Simulation summary

Experiment gives CrSi2 (P6222) a work function of 3.7 eV.
Q: What does GGA-PBE give for the (0001) face of C40 CrSi2 (6.4 Å film) (remark: doubtful)?
A: The work function φ is 4.3 eV.

Experimentally, VO2 (P21/c) has a work function of 4.81 eV.
Q: What does GGA-PBE give for the (100) face of rutile VO2 [P42/mnm] (11.5 Å film)?
A: The work function φ is 5.8 eV.

Task: estimate the optB86b-vdW result for the (10-10) face of hexagonal TaZrLi [P63/mmc] (16.5 Å film).
Answer: work function φ 3.6 eV

Q: What does r²SCAN give for the (100) face of tetragonal CoFeB2 [I-4m2] (5.8 Å film) (remark: doubtful)?
A: The work function φ is 4.8 eV.

Task: estimate the GGA-PBEsol result for the (101) face of tetragonal Zr2Si [I4/mcm] (6.2 Å film).
Answer: work function φ 3.3 eV

Q: What does r²SCAN give for the (001) face of Pt2Mo-type Ni2V [Immm] (7.5 Å film)?
A: The work function φ is 4.9 eV.

Q: What does PBE+D3(BJ) give for a 2D slab of rhombohedral In2Te3 [R-3m] (2 layers)?
A: The work function φ is 5.2 eV.

Q: What does LDA give for a 2D slab of monoclinic W2NbS3Se3 [Cm] (2 layers)?
A: The work function φ is 5.8 eV.